## inverse perovskite Ti₃InN
PBEsol results
volume: 14.3 Å³/atom

## Mn2Zn2N (space group Cmmm)
MACE-MPA-0 (machine-learned potential) results
remark: not the ground state
shear modulus (Hill average): 37.48 GPa
Young's modulus (Hill average): 98.49 GPa

## Ge1 Mo2 Pb1 Te6 (space group R3, rhombohedral), +3% biaxial strain in the (0001) plane
r²SCAN+rVV10 results
calculated band gap: 0.00 eV

## P4 Si3 (space group P6₃/m, hexagonal)
PBE+D3(BJ) results
volume: 21.4 Å³/atom

## ordered ZnSe₀.₅Te₀.₅ (space group P3m1, trigonal)
HSE06@PBE results
calculated band gap: 1.39 eV
measured: ZnSe0.5Te0.5 (alloy, F-43m): band gap = 2.12 eV

## Ga1 N3 Sc1 Y1 (space group Cm, monoclinic)
PBEsol results
calculated smallest direct gap: 0.840 eV

## S1 Se1 Sn1, isolated sheet, +2.4% uniaxial strain along a shortest lattice vector, other dimensions held
r2SCAN results
mean electron mass: 0.35 m_e

## Pt1 S2 Se2 Ta1 (space group C2/m, monoclinic)
rVV10 results
density: 7.446 g/cm³
mean distance to the nearest neighbour: 2.514 Å
lattice constant a: 13.08 Å
lattice constant b: 3.632 Å
lattice constant c: 6.235 Å
β of the conventional cell: 115.8 °

## cooperite (platinum(II) sulfide)
optB88-vdW results
remark: without LO-TO splitting
top optical phonon: 460 cm-1

## ordered Sn₀.₅Ge₀.₅Se, isolated sheet
HSE06 results
electron affinity: 3.80 eV

## Re1 W3 (space group Immm, orthorhombic)
EAM (force field) results
volume: 15.1 Å³/atom

## Bi2 Fe1 O6 Sc1 (space group R3, rhombohedral), +3% biaxial strain in the (0001) plane, other dimensions held
PBEsol results
remark: doubtful
mean electron mass: 3.50 m_e

## Cl6 Ge1 Zn1, isolated sheet
PBE results
lowest optical phonon at the zone centre (negative if imaginary): 61.13 cm⁻¹

## Sc4InAlN6 (space group C2/m), +1% uniaxial strain along [001]
PBE results
remark: without LO-TO splitting
top optical phonon: 655 cm-1

## Ge1 Hf1 Si3 W3 (space group Pm, monoclinic)
PBE results
density: 11.97 g/cm³
mean distance to the nearest neighbour: 2.546 Å
lattice constant a: 4.884 Å
lattice constant b: 4.209 Å
lattice constant c: 5.986 Å
β of the conventional cell: 92.11 °

## Ag1 Cl2 Li1 (space group R3̄m, rhombohedral), -0.8% uniaxial strain along [1-100]
PBEsol results
energy relative to the unstrained cell: 0.129 meV/atom
uniaxial stress, positive in tension: -0.242 GPa